Computed values

At the LDA level, C3H12BN (space group R3m, rhombohedral) (pressure: 3 GPa) shows an electron band mass of 1.45 m_e.
At the PBEsol level, a 2D sheet of As4S3Te3 (biaxial in-plane strain ε = -1.5%) shows an electron band mass of 0.25 m_e.
At the HSEsol level, C4H10Br2CuN10 (space group P-1, triclinic) (pressure: 2 GPa) (remark: doubtful) shows an electron band mass of 5.86 m_e.
At the SCAN+rVV10 level, Na2InGaTe4 (space group I-42m, tetragonal) shows an electron band mass of 0.14 m_e.
At the HSE06 level, TlSeS (space group P2_1/c, monoclinic) shows an electron band mass of 0.79 m_e.
According to r2SCAN+D3(BJ), γ-glycine (C2H5NO2) has an electron band mass of 2.12 m_e.
At the TASK level, Sn4S6SeTe (space group R3m, rhombohedral) shows an electron band mass of 0.42 m_e.
At the PBEsol level, CuBSeS (space group P-4, tetragonal) shows an electron band mass of 0.48 m_e.
At the MS2 level, Ge4RuP4 (space group P1, triclinic) (-2.25% strain along [100], no Poisson relaxation) shows an electron band mass of 0.26 m_e.
At the LAK level, Mg6TiO8 (space group Fm-3m, cubic) (+2% strain along [001], no Poisson relaxation) (remark: doubtful) shows an electron band mass of 3.23 m_e.
According to LMBJ, YSeCl (space group Pmmn, orthorhombic) (remark: doubtful) has an electron band mass of 1.31 m_e.
Experiment gives unstrained SiC (phase not stated) an electron mass of 0.6 m_e. At the GFN1-xTB (tight binding) level, 21H-SiC (space group P3m1, trigonal) (biaxially strained by +2% in the (0001) plane) shows an electron band mass of 0.70 m_e.
According to rev-vdW-DF2, Ba4Sb2S (space group I4/mmm, tetragonal) has an electron band mass of 0.22 m_e.
According to LDA, GeH2Br2 (space group C2/m, monoclinic) (at the lattice parameters of GeH2Cl2) (remark: doubtful: it relaxed to a cell whose proportions differ from the given one's by over 8%) has an electron band mass of 0.34 m_e.
According to r2SCAN, Cd3Pb2Se3TeS (space group Cm) has an electron band mass of 0.51 m_e.
According to PBEsol, Mg2GaBiO6 (space group R3, rhombohedral) has an electron band mass of 0.33 m_e.
At the v2-sregTM level, TlMgSbBr6 (space group P312, trigonal) (pressure: 0.5 GPa) shows an electron band mass of 1.11 m_e.
According to PBEsol, Al2GaPAs2 (space group Imm2) (+2.25% shear strain between [100] and [001]) (remark: doubtful: the differences between the cells may be largely numerical noise or rounding) has an electron band mass of 0.32 m_e.
According to rVV10, C10H10O4S2 (space group P-1) (at 2 GPa) (remark: doubtful) has an electron band mass of 2.15 m_e.
At the HSE06 level, SrLaAlO4 (space group I4mm, tetragonal) shows an electron band mass of 0.57 m_e.
At the HLE16 level, SrCu2O2 (space group I4_1/amd, tetragonal) (biaxially strained by +1% in the (100) plane) shows an electron band mass of 0.80 m_e.
According to r2SCAN+D3(BJ), CO2 (space group Pa-3, cubic) (pressure: 2 GPa) has an electron band mass of 0.73 m_e.
According to PBEsol, MgCdZn2S4 (space group I-42m, tetragonal) (biaxially strained by +2.25% in the (001) plane) has an electron band mass of 0.18 m_e.
According to r2SCAN, C10H8I2N2Pt (space group C2/c, monoclinic) (pressure: 2 GPa) (remark: doubtful) has an electron band mass of 2.49 m_e.